DFT results

| Compound | Symmetry | System | Theory | Result |
|---|---|---|---|---|
| ZrHf<sub>2</sub>S<sub>4</sub>Te<sub>2</sub> | - | neutral hafnium vacancy (VHf) in a sheet, 36 atoms/cell | HSE06@PBE | calculated maximum gap around the Fermi energy 1.236 eV; calculated ε(lowest unoccupied) − ε(highest occupied) 0.406 eV |
| Ti<sub>4</sub>ZrN<sub>5</sub> | R-3m, no. 166 | - | GGA-PBEsol | a 3.024 Å; cell length c 37.09 Å |
| (1 1 0) Ga<sub>3</sub>AsSb<sub>2</sub> surface | Cmc2<sub>1</sub>, no. 36 | 8.3-Å-thick slab | r2SCAN meta-GGA | ionization potential 5.1 eV |
| (1 1 0) chalcopyrite copper gallium disulfide surface | - | 3.8-Å-thick slab | r2SCAN meta-GGA | γ<sub>surf</sub> 0.4 J m-2 |